the (10-10) InN surface (9.3 Å film) was studied in HSE06 hybrid DFT, where its calculated VBM–CBM gap equals 0.98 eV. Measurements on bulk InN (P63mc) find a band gap of 0.7 eV (300 K, direct).
A nanosheet of Ga<sub>2</sub>InTe<sub>3</sub> was studied in DFT (PBEsol), where its E<sub>form</sub> equals -0.29 eV per atom.
the (11-20) AlIn<sub>2</sub>Sb<sub>3</sub> surface (P3m1, no. 156) (9.0 Å film) was studied in DFT-LDA, where its surface energy equals 0.55 J m⁻².
The (110) surface of Cr2In (I4/mmm) (8.5 Å film) was studied in r2SCAN meta-GGA, where its surface energy equals 1.44 J m⁻².
Within r2SCAN meta-GGA, the (110) L10 NiPd surface (5.7 Å film) is found to have a density of states N(E) averaged over approximately E<sub>F</sub> ± 0.2 eV of 1.183 states/eV per atom, a spin polarization near the Fermi level of -77.51 % and a largest local magnetic moment (spin contribution) of 1.059 μB.
Within DFT (PBE), In2GaAlN4 (Pm) is found to have a cell length a of 5.468 Å, a b of 3.350 Å and a c of 5.865 Å.
Within r2SCAN+D3(BJ)-ATM, a sheet of BiSbS3 (P21/m) (2 layers) is found to have an ionization energy of 6.02 eV.
Within DFT (PBEsol), the (110) rutile F<sub>2</sub>Mg surface (P4<sub>2</sub>/mnm, no. 136) (9.8 Å film) is found to have a mean nearest-neighbour (NN) spacing of 1.949 Å, a height difference between the highest and lowest nuclei in the film of 9.117 Å and a shortest interatomic distance of 1.902 Å.